BaTeSe₃ [Pnma, No. 62], (0 1 1) surface, terminated by Se over Ba, from the bulk band edges / r2SCAN+rVV10 / IP: 4.87 eV
Ge₃SeS₂ [P2₁/m, No. 11], (0 0 1) surface, terminated by Se over Ge, from the bulk band edges / HSE06 / IP: 5.06 eV
Cd₂Sn₂SbP₃ [C2, No. 5], (1 0 0) surface, terminated by half a layer of P over Cd, from the bulk band edges / r2SCAN+rVV10 / IP: 5.20 eV
La3WO6(BO3) [P63], (10-10) surface, ending in 2 O over O, from the bulk band edges / r2SCAN / IP: 7.22 eV
InTe [P6₃/mmc, No. 194], (0001) surface, terminated by Te over In, from the bulk band edges / r2SCAN+rVV10 / IP: 4.89 eV
Sr₂FeRuO₆ [C2/m, No. 12], (2 0 1̄) surface, terminated by half a layer of Fe over SrO₂, from the bulk band edges / r2SCAN+U / IP: 4.01 eV
Sc₂GeS₄ [Pnma, No. 62], (1 0 2) surface, terminated by Ge over 2 S, from the bulk band edges / HSE06 / IP: 6.24 eV
Cu₂GaAlS₄ [I4̄, No. 82], (1 1 0) surface, terminated by CuAlS₂ over CuGaS₂, from the bulk band edges / r2SCAN / IP: 5.50 eV